Simulation summary

Ca interstitial in a-Ga2O3, charge: +2, configurational average over supercells
functional: r2SCAN
remark: a learned potential made the glass
Bader charge on the calcium (Ca) atom before migration: 1.63 e
net spin moment at the start of migration: 0.0 μB
shortest interatomic distance to Ca in the initial state of migration: 2.23 Å
elastic strain energy of the glass network at the start of migration: 2.28 eV

CaF2 (calcium difluoride) (Fm-3m), O_F-Na_Ca, q = +2
functional: r2SCAN
remark: HSE06 may give another structure
q_Bader(Ca) for one atom 3.5 Å from the defect center: 1.69 e
mean Bader charge on 2 F atoms at 3.6 Å from the defect centre: -0.85 e
q_Bader(Ca) for one atom 4.0 Å from the defect center: 1.68 e
mean Bader charge on 2 F atoms at 4.0 Å from the defect centre: -0.84 e
q_Bader(F) for one atom 4.1 Å from the defect center: -0.84 e

Mo2N (I41/amd), Ca on Mo's site
functional: r2SCAN
partial charge on calcium from Bader analysis: 1.24 e
μ(Ca): 0 μB
relaxation volume ΔV_rel: 7.6 Å³
closest Ca-N contact: 2.23 Å

Cu (Fm-3m), Ca on Cu's site
functional: r2SCAN
partial charge on calcium from Bader analysis: 1.20 e
μ(Ca): 0 μB
relaxation volume ΔV_rel: 14.7 Å³
closest Ca-Cu contact: 2.67 Å

one Ca atom on free-standing monolayer 1H-MoS2 with O substituting both S atoms of one column, as adsorbed
functional: r2SCAN+rVV10
Bader partial charge of calcium: 1.58 e
shortest Ca–O distance d_min: 2.09 Å
shortest Ca–S distance d_min: 2.69 Å
shortest Ca–Mo distance d_min: 3.35 Å

TiN (Fm-3m), Ca migration by the vacancy mechanism, on Ti's site, paired with a vacancy of Ti
functional: r2SCAN
Q_Bader(Ca), lowest-energy state: 1.31 e
local magnetic moment on Ca in the most stable configuration: 0 μB
defect relaxation volume in the ground state: 3.8 Å³
shortest Ca-N distance in the lowest-energy state: 2.23 Å

WN (tungsten mononitride) (Pm-3m), point defect Ca_W
functional: r2SCAN
partial charge on calcium from Bader analysis: 1.29 e
μ(Ca): 0 μB
relaxation volume ΔV_rel: 7.2 Å³
closest Ca-N contact: 2.20 Å

Ru2Al3 (I4/mmm), point defect Ca_Al, energetically preferred site among the inequivalent ones
functional: r2SCAN
partial charge on calcium from Bader analysis: 1.16 e
μ(Ca): 0 μB
relaxation volume ΔV_rel: 11.3 Å³
closest Ca-Ru contact: 2.75 Å
closest Ca-Al contact: 2.83 Å